Simulation summary

Within TASK, a complex of one sulfur vacancy and 2 fluorine atoms near the interface of amorphous Al2O3 on single-layer MoS2 (1.5 Å into the monolayer MoS2 from interface 1) (remark: one site in one model; one charge is only metastable; includes a wider rearrangement of the stack; an unsure charge correction; its depth differs with its charge; the same calculation in HSE06 missed its lab check) is found to have a (-1/-2) charge transition level above the VBM of monolayer MoS2 of 2.11 eV.
Within TASK, an interstitial O atom close to the interface of amorphous HfO2 with single-layer MoS2 (0.1 Å into the monolayer MoS2 from interface 2, bonded to 3 Hf at charge +2, bonded to 3 Hf at charge -2) (remark: one site in one model; one charge is only metastable; includes a wider rearrangement of the stack; the defect moves or rebonds away from this site; the same calculation in HSE06 missed its lab check) is found to have a (+1/0) charge transition level above the VBM of monolayer MoS2 of -0.18 eV.